First-principles data

## gaseous Mo(SiHCl2)I3
ωB97M-V//ωB97X-D3(BJ) results
remark: the singlet is spin-contaminated, so the true gap may be twice this
singlet–triplet energy difference (singlet minus triplet): 37.1 kJ mol⁻¹

## gaseous Mo(NH2NH)Br3
r2SCAN-D4//ωB97X-D3(BJ) results
remark: the singlet is spin-contaminated, so the true gap may be twice this
singlet–triplet energy difference (singlet minus triplet): 38.9 kJ mol⁻¹

## gaseous Re(N(CH3)2)Cl4
PBE0-D3(BJ)//ωB97X-D3(BJ) results
remark: the singlet is spin-contaminated, so the true gap may be twice this; strong spin-orbit coupling is left out
singlet–triplet energy difference (singlet minus triplet): 31.4 kJ mol⁻¹